Computed values

Calculations on interstitial H in the subsurface of Al/Ir-terminated IrAl(110) (2.0 H atoms/nm², most stable site 2.15 to 4.3 Å deep) with rev-vdW-DF2 (remark: this method missed its lab check on pure metals) yield an absorption energy of H relative to ½ H₂(g) (negative = exothermic) of 1.29 eV and an energy relative to the adsorbed state H* of 1.89 eV.

Calculations on the reaction CH4* → CH3* + H* on N-terminated ε-TaN(10-11) with optB88-vdW//rev-vdW-DF2 (remark: not checked against measurements) yield a Δ_rE for separately adsorbed species of -0.85 eV.

Calculations on the reaction [CH3][N]1[Si]2[N]([CH3])[C]12[CH3]* → cyclo[C(CH3)(NCH3)N(CH3)Si]* on Ru(10-11) with r2SCAN+rVV10//rev-vdW-DF2 (remark: the same calculation in rev-vdW-DF2 missed its lab check; a bond is so stretched that an adsorbate may be little more than its pieces; further bonds break past the saddle) yield an energy barrier for the surface reaction from the adsorbed initial state of 0.30 eV.

With ωB97X-D3(BJ), we obtain for gaseous SnH2F⁻ (singlet, anion of: fluorodihydridotin) a Sn(center)–H(ligand) distance of 1.801 Å, a Sn–F interatomic distance of 2.037 Å, a smallest fluorine–tin–hydrogen angle of 94 deg, a largest fluorine–tin–hydrogen bond angle of 95 deg and a H–Sn–H angle of 92 deg.

Calculations on the Al vacancy on Al-terminated C2/m Al8Mo3(100) (ideal cut, lowest-energy termination, cell with β = 101°) with RPBE (remark: not checked against measurements) yield an E_f,eff (300 °C, stoichiometric bulk reference) of 0.62 eV.

Calculations on one Ar atom in Al₂O₃ in non-crystalline form (at one cell's bottleneck, in a ring of 6 Al and 6 O atoms, centred 0.88 Å from the nearest atom of the undisturbed glass, closest contact Ar to Al 2.22 Å) with rev-vdW-DF2 on r2SCAN+rVV10 geometries (remark: not checked against measurements; a learned potential made the glass; bonds of the glass change; a lower path may be missing) yield a percolation barrier for permeation through the glass, measured from the free gas of 5.44 eV and an energy barrier for diffusion along the easiest path through the glass (highest point minus lowest-energy site) of 4.60 eV.

Calculations on gaseous Ge(nacnac)2 (nacnac: N,N'-dimethyl-2,4-pentanediiminato) with PBE0-D3(BJ) (remark: a ground state's spin is unsure) yield a μ of 0.00 D, a HOMO energy, E_HOMO of -3.11 eV, a computed HOMO-LUMO separation of 2.77 eV, a ZPVE of 1011.3 kJ/mol, a standard absolute molar entropy, 298 K of 661 J/(mol K) and a harmonic vibrational frequency of the most intense IR band of 3000 cm-1.

Calculations on Cu diffusion via vacancies in Ta₂C [P3̄m1] (on Ta's site, paired with a vacancy of Ta) with r2SCAN meta-GGA (remark: not checked against measurements; activation energies built on it missed their lab check) yield an E_m in the (001) plane of 3.41 eV, an upper bound on the 3D migration barrier of 3.49 eV and a maximum saddle-point energy of the dopant-moving jumps, with the lowest dopant–vacancy pair as zero of 3.07 eV.

With ωB97M-V//ωB97X-D3(BJ), we obtain for the gas-phase ion-pair formation e⁻ + ZrCp2Cl2 → ZrCp2Cl⁺ + Cl⁻ + e⁻ (remark: not checked against measurements) a thermochemical onset at 0 K of 6.89 eV.

Calculations on a complex of N replacing As and a Ga monovacancy (NAs–VGa) in cubic GaAs (charge -3, atom: N with 3 Ga at 1.92 Å, part of the defect) with PBEsol ΔSCF on r2SCAN geometries (remark: such values missed their lab check; one k-point can split like atoms by about 0.3 eV) yield a ΔE_B(N 1s) relative to N_As (q = 0) of -1.75 eV.

Calculations on an additional Ru atom in organosilicate glass (SiCOH) with a 25% fraction of CH₂ bridging groups (charge 0, mean over cells) with r2SCAN+rVV10 on r2SCAN geometries (remark: not checked against measurements; the glass is a bond-switching model) yield a barrier for 10 Å migration out of its deepest site of 1.82 eV.

With RPBE + Boltzmann transport, we obtain for LuCd2 [P6/mmm] (remark: the same calculation in r2SCAN missed its lab check; the phonons aren't converged; the lattice has imaginary phonons at 295 K in one or more functionals) a phonon-limited electrical resistivity along a at 295 K of 18.0 micro-ohm cm, a phonon-limited electrical resistivity along c at 295 K of 14.2 micro-ohm cm and a direction-averaged phonon-limited resistivity at 295 K of 16.5 micro-ohm cm.